Task: estimate the DFT (LDA) result for the (100) facet of TaCo₅ (Cmmm, #65) (slab thickness = 3.6 Å).
Answer: net magnetic moment 1.01 μB per atom

Q: What does WC give for the (100) facet of SrRhSn (P4/nmm, #129) (slab thickness = 9.0 Å)?
A: The density of states within about 0.2 eV of the Fermi level is 0.558 states/eV per atom.

Q: What does PBEsol+DMFT give for alpha-MoB2 (P6/mmm)?
A: The largest lasting moment of a d shell in the paramagnet is 0.158 μB and the largest instantaneous moment of a d shell is 1.745 μB.

Q: What does SOGGA give for NpRh3 (R-3m) (remark: doubtful: the cell isn't fully relaxed)?
A: The density of states within about 0.4 eV of the Fermi level is 2.721 states/eV per atom and the largest spin moment on one atom is 0.000 μB.